Formula, Symmetry, System, Theory, Remark, Result
ScGe2SbTe5, P3m1, +1% biaxial strain in the (10-10) plane, rev-vdW-DF2, "doubtful: the k-points may have missed a band edge, or a crossing of bands", mean electron mass 0.16 m_e
Co2PtAl, Pmmm, -, PBEsol, -, net moment 0.61 μB/atom
B6PSb5, P3m1, -, LDA, -, calculated band gap 0.46 eV
HfCl3, C2/m, -, rev-vdW-DF2, -, density 4.995 g/cm³; mean distance to the nearest neighbour 2.480 Å; lattice constant a 5.890 Å; lattice constant b 10.62 Å; lattice constant c 6.056 Å; β of the conventional cell 90.92 °